Q: What does r2SCAN meta-GGA give for an O–O defect pair (O_C–O_C) in beta-silicon carbide (3C polytype, charge state +2, point group Cs)?
A: The mean distance from O to 3 Si neighbours (for the defect's O with the shorter distance to its nearest Si) is 1.809 Å, the mean distance from O to 3 Si neighbours (for the defect's O with the longer distance to its nearest Si) is 1.865 Å and the net spin moment is 0 μB.